Calculated properties

Task: estimate the rev-vdW-DF2 result for O loss from adsorbed MoO$_{2}$Cl$_{2}$ to give MoOCl$_{2}$* and O* on β-Mo$_{2}$N(001) with Mo/N termination (remark: it probably has a faster way to split).
Answer: d(Mo–O) at the transition state for the bond being cleaved 3.31 Å, magnitude of the imaginary frequency at the transition state in the rigid-slab approximation 96 cm-1, net charge on the adsorbate at the saddle point (Bader partitioning) -1.81 e and ZPE correction to the forward barrier -0.04 eV

Q: What does rev-vdW-DF2 give for MoO(OH)* → MoO* + OH* on the Si-terminated (10-11) surface of hexagonal MoSi$_{2}$ (remark: the barrier may be far too high, as the path may not begin at the reactant's lowest pose)?
A: The d(Mo–O) at the transition state for the bond being cleaved is 2.96 Å, the magnitude of the imaginary frequency at the transition state in the rigid-slab approximation is 135 cm-1, the net charge on the adsorbate at the saddle point (Bader partitioning) is -1.57 e and the ZPE correction to the forward barrier is -0.03 eV.

Task: estimate the rev-vdW-DF2 result for the reaction MoO(PhEt)* → Mo(PhEt)* + O* on Mo(321) (PhEt: ethylbenzene).
Answer: d(Mo–O) at the transition state for the bond being cleaved 3.13 Å, magnitude of the imaginary frequency at the transition state in the rigid-slab approximation 164 cm-1, net charge on the adsorbate at the saddle point (Bader partitioning) -1.98 e and ZPE correction to the forward barrier -0.01 eV

Task: estimate the rev-vdW-DF2 result for MoOCl$_{4}$* → MoCl$_{4}$* + O* on the Si-terminated Mo$_{5}$Si$_{3}$(110) surface (remark: it probably has a faster way to split; further bonds break past the saddle).
Answer: d(Mo–O) at the transition state for the bond being cleaved 2.34 Å, magnitude of the imaginary frequency at the transition state in the rigid-slab approximation 187 cm-1, net charge on the adsorbate at the saddle point (Bader partitioning) -2.44 e and ZPE correction to the forward barrier -0.02 eV

Q: What does rev-vdW-DF2 give for the reaction MoO(OH)Br2* + H* → MoOBr2* + H2O* on Si-terminated Mo3Si(110)?
A: The d(Mo–O) at the transition state for the bond being cleaved is 2.30 Å, the O-H bond length in the transition state (forming bond) is 1.38 Å, the magnitude of the imaginary frequency at the transition state in the rigid-slab approximation is 1173 cm-1, the net charge on the adsorbate at the saddle point (Bader partitioning) is -1.49 e and the ZPE correction to the forward barrier is -0.11 eV.